First-principles data

- Rb2TeO2F4 [I4/m]: LDA theoretical smallest direct gap 3.374 eV
- RbAlSe2 [R-3m]: HSE06 theoretical smallest direct gap 2.833 eV
- AgCuCdSiTe4 [I-4], (110) biaxial strain, ε = +1%: HSE06 theoretical smallest direct gap 1.086 eV, energy relative to the unstrained cell 1.481 meV/atom, mean in-plane stress, positive in tension 0.793 GPa
- K2CaPbO4 [P2/m]: evGW@r²SCAN theoretical smallest direct gap 3.343 eV
- SrAlSnH [P3m1]: HSE06 theoretical smallest direct gap 1.716 eV, hole mass (harmonic mean over directions) 0.191 m_e
- NaLiTa2S4 [P-3m1], -1.5% biaxial strain in (0001), no Poisson relaxation: HSE06 theoretical smallest direct gap 2.114 eV, energy relative to the unstrained cell 6.302 meV/atom, mean in-plane stress, positive in tension -4.208 GPa
- Rb2ThAu2Se4 [C2/m]: r²SCANh theoretical smallest direct gap 1.758 eV
- K2SnZn2Te4 [C2/m]: HSE06 theoretical smallest direct gap 1.386 eV